DFT results

| Formula | Symmetry | Theory | Result |
|---|---|---|---|
| In4 Mg2 Sn1 Zr1 | I4/mmm | r2SCAN meta-GGA | mean Bader charge (Mg) 1.46 e; mean Bader charge (Zr) 0.77 e; mean Bader charge (In) -0.80 e; mean Bader charge (Sn) -0.48 e |
| Cu1 Hf2 Na1 Se5 | Cmcm | r2SCAN meta-GGA | formation energy -1.34 eV per atom |